Compound & Space group & System & Method & Strain normal to the (0001) plane [%] \\
\hline
rhombohedral Y$_{2}$Sc$_{2}$InN$_{5}$ & #160 & +0.5% biaxial strain in the (0001) plane & DFT-PBEsol & -0.270 \\
Mg4Zn3O7 & R-3m & +2.4% biaxial strain in the (0001) plane & DFT (r2SCAN) & -1.285 \\
rhombohedral ordered Ge$_{0.5}$Sn$_{0.5}$MoTe$_{3}$ & #146 & -1% biaxial strain in the (0001) plane & rev-vdW-DF2 & 1.537 \\
trigonal NbWCN & #156 & +1.2% biaxial strain in the (0001) plane & DFT-PBE & -0.526 \\
LaYAl2O6 & R32 & +1.2% biaxial strain in the (0001) plane & DFT-PBE & -0.554 \\
HfSnS2Se2 & P3m1 & +1% biaxial strain in the (0001) plane & rev-vdW-DF2 & -0.617 \\
rhombohedral Hf$_{5}$C$_{4}$N & #166 & +1.2% biaxial strain in the (0001) plane & DFT (r2SCAN) & -0.566 \\
hexagonal NbW$_{2}$CN$_{2}$ & #187 & -2.4% biaxial strain in the (0001) plane & DFT-PBEsol & 1.190 \\
rhombohedral Mo$_{2}$Si$_{5}$C$_{7}$ & #160 & +2% biaxial strain in the (0001) plane & DFT-PBEsol & -1.021 \\
trigonal Ge$_{2}$SbGaTe$_{5}$ & #156 & +3% biaxial strain in the (0001) plane & rev-vdW-DF2 & -3.680 \\
rhombohedral CuInTe$_{2}$ & #160 & +1.6% biaxial strain in the (0001) plane & DFT-PBEsol & -1.016 \\
hexagonal TiSiC$_{2}$ & #186 & -1.5% biaxial strain in the (0001) plane & DFT-PBEsol & 0.840 \\
hexagonal ordered Cr$_{2}$Ga$_{0.5}$Al$_{0.5}$C & #187 & +1% biaxial strain in the (0001) plane & DFT-PBE & -0.669 \\
trigonal ordered Sc$_{0.5}$Ga$_{0.25}$Al$_{0.25}$N & #156 & -3% biaxial strain in the (0001) plane & DFT-PBEsol & 2.946 \\
GeSi3C4 & P3m1 & +1.5% biaxial strain in the (0001) plane & DFT-PBEsol & -0.319 \\
W2Se3Te & P3m1 & -0.5% biaxial strain in the (0001) plane & rev-vdW-DF2 & 0.240 \\
rhombohedral HfSiC$_{2}$ & #160 & +3% biaxial strain in the (0001) plane & DFT-PBEsol & -1.624 \\
tetradymite-type Sb$_{2}$SeTe$_{2}$ & - & -0.8% biaxial strain in the (0001) plane & PBE+D3(BJ) & 0.840 \\
trigonal ordered HfS$_{1.75}$Se$_{0.25}$ & #156 & -1.5% biaxial strain in the (0001) plane & PBE+D3(BJ) & 0.535 \\
hexagonal La$_{2}$O$_{2}$S & - & -0.75% biaxial strain in the (0001) plane & DFT-PBE & 0.661 \\
trigonal ordered W$_{0.5}$Mo$_{0.5}$STe & #156 & -2% biaxial strain in the (0001) plane & PBE+D3(BJ) & 0.763 \\
trigonal MgAl$_{2}$SnO$_{6}$ & #164 & -1% biaxial strain in the (0001) plane & PBE+D3(BJ) & 1.383 \\
rhombohedral ordered Hf$_{0.8}$Zr$_{0.2}$C & #166 & +1% biaxial strain in the (0001) plane & DFT-PBE & -0.530 \\
hexagonal TaNbCN & #186 & -0.8% biaxial strain in the (0001) plane & DFT-PBEsol & 0.554 \\
CoCu5Sn6 & R-3 & -1.5% biaxial strain in the (0001) plane & DFT-PBE & 1.295 \\
LaIr3 & R-3m & -0.8% biaxial strain in the (0001) plane & DFT-PBEsol & 0.593 \\
rhombohedral AlBNAs & #160 & -1.5% biaxial strain in the (0001) plane & DFT-PBEsol & 0.460 \\
trigonal ordered CuS$_{0.5}$Se$_{0.5}$ & #156 & -1% biaxial strain in the (0001) plane & DFT-PBEsol & 0.557 \\
In3GaS6 & R3 & +3% biaxial strain in the (0001) plane & DFT (r2SCAN) & -2.431 \\
rhombohedral ordered Ge$_{0.125}$Si$_{0.875}$ & #160 & +2% biaxial strain in the (0001) plane & DFT (LDA) & -0.866 \\
hexagonal LaIr$_{3}$Si$_{2}$ & #191 & -1% biaxial strain in the (0001) plane & DFT-PBE & 0.708 \\
LuNbSe4 & P-6m2 & -1% biaxial strain in the (0001) plane & PBE+D3(BJ) & 0.722 \\